DFT results

When NbRuFe₄ [F4̄3m] is calculated with WC, the N(E) within ~0.2 eV of EF is 1.325 states/eV per atom, the spin polarisation of the electronic states near the Fermi level is -21.62 % and the highest spin magnetic moment among all atomic sites is 2.045 μB. We ran DFT-r2SCAN on ScHfSbO6 [P312] (remark: without LO-TO splitting) and found that its highest phonon wavenumber at q = 0 (without LO–TO splitting) is 682 1/cm. When Ti₂Nb₂Ru [R3̄m] is calculated with DFT-PBEsol, the N(E) within ~0.4 eV of EF is 1.093 states/eV per atom, the isotropic shear modulus μ (Hill approximation) is 50.51 GPa, the E_VRH is 138.4 GPa, the elastic tensor component C11 is 236.5 GPa, the elastic tensor component C12 is 131.7 GPa and the elastic tensor component C13 is 153.8 GPa. When In4P3As [Amm2] is calculated with DFT-PBEsol, the lowest zone-centre optic mode frequency (negative when imaginary) is 44.72 1/cm, the average lattice thermal conductivity at 300 K is 33.55 W/(m·K) and the average lattice thermal conductivity of the isotopically pure crystal at 300 K is 33.68 W/(m·K). We ran DFT-PBEsol on CuPS [Pmn2₁] and found that its N(E) within ~0.2 eV of EF is 0.359 states/eV per atom. When MnPd₂Pb [Fm3̄m] (biaxial ε∥ = +1.2%, (001) plane) is calculated with DFT-PBEsol, the lowest zone-centre optic mode frequency (negative when imaginary) is 93.69 1/cm. We ran DFT-r2SCAN on ZnHg₂Te₃ [I2₁2₁2₁] and found that its Hg–neighbour distance averaged over the 4 closest atoms is 2.870 Å. We ran DFT-HSE06 on ZnSiN2 [I-42d] (at 2.5 GPa) and found that its calculated bandgap energy is 4.7 eV. When CdZn₆Se₇ [R3m] is calculated with DFT-PBEsol, the hole conductivity effective mass (directional harmonic mean) is 0.336 m0. We ran evGW@r2SCAN on ScAlN₂ [P3m1] (-2.25% strain applied along the [112̄0] axis) and found that its calculated lowest direct band-gap energy E_dir is 5.060 eV. When InGaPSb [Pmm2] (+3% strain applied along the [100] axis) is calculated with DFT-HSE06 (remark: without LO-TO splitting), the highest phonon wavenumber at q = 0 (without LO–TO splitting) is 315 1/cm. We ran optB88-vdW on Ti₂Pt₂Ni₂InAl [P4̄m2] and found that its volume per atom is 15 Å³ per atom.